Compound & Case & Functional & Remark & BE(Al 2p3/2) relative to E_vac of the surface prior to adsorption (single-line experimental calibration) [eV] \\
\hline
clean α-Al2O3(0001) & surface Al atom (bonded to 3 O, and to N of the adsorbate; 0.1 Å above the adsorbate-free surface's top heavy atom) beside intact adsorbed NF3, 0.73 nm⁻² coverage & r²SCAN ΔSCF on r²SCAN+rVV10 geometries & its lab check passed, but had no case like this; its calibration, in a metal, may not carry over; at best metastable, as a reacted form is lower & 78.85 \\